Crystal  Space group  System  Theory  Remark  Result
ZrTaS2Te2  P3m1  -1.2% uniaxial strain along [1-100]  WC  -  electronic density of states near the Fermi level (within about 0.2 eV) 0.592 states/eV per atom
kotulskite (PdTe)  -  [1-100]–[0001] shear strain: +2.25%  optB88-vdW  -  electronic density of states near the Fermi level (within about 0.2 eV) 0.525 states/eV per atom; mean Fermi velocity ⟨v_F⟩ 5.573 10⁵ m/s; strain energy per atom 0.700 meV/atom; τ 0.467 GPa
barium lanthanum telluride BaLa3Te4  Cmmm  -  AM05  -  electronic density of states near the Fermi level (within about 0.2 eV) 0.599 states/eV per atom
intermetallic La2Au6In  Fm-3m  -  HSE06 hybrid DFT  doubtful  electronic density of states near the Fermi level (within about 0.2 eV) 0.411 states/eV per atom
Zr3TiC2Sn2  P3m1  +3.6% [11-20] uniaxial strain  r2SCAN meta-GGA  -  electronic density of states near the Fermi level (within about 0.2 eV) 0.410 states/eV per atom; strain energy per atom 13.12 meV/atom; uniaxial stress (+ tensile, − compressive) 6.768 GPa
PdNb2Se6  C2/m  +0.75% biaxial strain in the (100) plane  r2SCAN+D3(BJ)  -  electronic density of states near the Fermi level (within about 0.2 eV) 0.527 states/eV per atom; strain energy per atom 0.491 meV/atom; average in-plane stress (tensile positive) 0.524 GPa
intermetallic Nb2TaMo6  C2/m  -  r2SCAN-L  -  electronic density of states near the Fermi level (within about 0.2 eV) 0.509 states/eV per atom
Zr3Rh2PdAlIn2  Amm2  -1% biaxial strain in the (001) plane  HSE06 hybrid DFT  -  electronic density of states near the Fermi level (within about 0.2 eV) 0.348 states/eV per atom; strain energy per atom 2.382 meV/atom; average in-plane stress (tensile positive) -2.052 GPa
intermetallic NbPt  Pmma  [001]–[100] shear strain: +4.5%  DFT (PBEsol)  -  electronic density of states near the Fermi level (within about 0.2 eV) 0.835 states/eV per atom; mean Fermi velocity ⟨v_F⟩ 4.025 10⁵ m/s; strain energy per atom 11.82 meV/atom; τ 5.212 GPa
intermetallic Nb4Ta3Mo2  P-3m1  8 GPa  TM  doubtful  electronic density of states near the Fermi level (within about 0.2 eV) 0.967 states/eV per atom
Sr2CuPd3P4  P-4m2  +1.5% biaxial strain in the (001) plane  revTPSS  doubtful  electronic density of states near the Fermi level (within about 0.2 eV) 0.384 states/eV per atom
intermetallic Ca2ReRh3  R-3m  -  WC  -  electronic density of states near the Fermi level (within about 0.2 eV) 0.532 states/eV per atom
intermetallic SrNiCuZn  R3m  -  HSE06 hybrid DFT  -  electronic density of states near the Fermi level (within about 0.2 eV) 0.374 states/eV per atom; mean Fermi velocity ⟨v_F⟩ 6.581 10⁵ m/s
La3RhSe2  I4/mmm  -  r2SCAN meta-GGA  -  electronic density of states near the Fermi level (within about 0.2 eV) 0.722 states/eV per atom
Pu4As3P  Pm-3m  -  r2SCAN meta-GGA  doubtful: the cells may be in different spin or electronic states, so their differences needn't come from the stated change  electronic density of states near the Fermi level (within about 0.2 eV) 1.065 states/eV per atom; spin polarisation near the Fermi level 98.79 %; highest spin magnetic moment among all atomic sites 4.794 Bohr magnetons
intermetallic W2CoAg  Pmm2  2 GPa  DFT (PBEsol)  -  electronic density of states near the Fermi level (within about 0.2 eV) 0.806 states/eV per atom; mean Fermi velocity ⟨v_F⟩ 3.261 10⁵ m/s
niobium tin platinum telluride NbSnPtTe6  R3  (0001) plane strained biaxially by -1%  v2-sregTM  -  electronic density of states near the Fermi level (within about 0.2 eV) 0.509 states/eV per atom
intermetallic Ta5Hf4Ni  P4/mmm  -  r2SCAN meta-GGA  -  electronic density of states near the Fermi level (within about 0.2 eV) 1.136 states/eV per atom
intermetallic Pt7Pd2  P-62m  -  DFT (PBEsol)  -  electronic density of states near the Fermi level (within about 0.2 eV) 1.873 states/eV per atom; Voigt–Reuss–Hill shear modulus 36.97 GPa; E_VRH 106.0 GPa; elastic modulus C11 329.3 GPa; elastic modulus C12 280.0 GPa; elastic modulus C13 168.8 GPa
Y4Sb3Bi  Cmmm  -  r2SCAN+rVV10  -  electronic density of states near the Fermi level (within about 0.2 eV) 0.110 states/eV per atom
intermetallic Ba4PtPd  C2/m  -  r2SCAN+rVV10  -  electronic density of states near the Fermi level (within about 0.2 eV) 0.469 states/eV per atom
intermetallic Mn2Li3Au3  Pmmm  -  HISS  not the ground state  electronic density of states near the Fermi level (within about 0.2 eV) 0.277 states/eV per atom; spin polarisation near the Fermi level -11.24 %; highest spin magnetic moment among all atomic sites 4.662 Bohr magnetons
intermetallic YTiPt6  P4/mmm  [110]–[001] shear strain: +1.12%  r2SCAN meta-GGA  -  electronic density of states near the Fermi level (within about 0.2 eV) 0.460 states/eV per atom; strain energy per atom 0.698 meV/atom; τ 1.237 GPa
TiMnTe4  C2/m  +0.8% biaxial strain in the (100) plane  r2SCAN+rVV10  -  electronic density of states near the Fermi level (within about 0.2 eV) 0.401 states/eV per atom; spin polarisation near the Fermi level 55.76 %; highest spin magnetic moment among all atomic sites 3.710 Bohr magnetons; strain energy per atom 0.608 meV/atom; average in-plane stress (tensile positive) 0.493 GPa